Computed values

1. ScGe2TaO6 (Amm2): HSE06 hybrid DFT theoretical band gap 4.02 eV
2. Hg4Br5ClI2 (Fmm2, #42): PET-OMAD-S+D3(BJ) (machine-learned potential) energy of formation -0.63 eV/atom